Computed values

[r2SCAN] Mg4RhPtIn2 [P-6m2, #187]: colour CIELAB (L*) = 79, colour CIELAB (a*) = -4, colour CIELAB (b*) = 8, colour CIELAB (C*) = 9
[r2SCAN] Ca3Y5 [P4/mmm]: colour CIELAB (L*) = 79, colour CIELAB (a*) = 1, colour CIELAB (b*) = 5, colour CIELAB (C*) = 5
[r2SCAN+rVV10] La2MgCBi [P4/mmm, #123]: colour CIELAB (L*) = 69, colour CIELAB (a*) = -2, colour CIELAB (b*) = 0.00, colour CIELAB (C*) = 2
[r2SCAN+rVV10] Ag2PdGeSe4 [I-4, #82]: colour CIELAB (L*) = 53, colour CIELAB (a*) = 3, colour CIELAB (b*) = 1, colour CIELAB (C*) = 3